DFT results

PBEsol predicts that Si: the Si(001) surface with 2 Sn and 1 H added, structure 36fc47 has a relative energy (starting structure = 0) of 0.33 eV.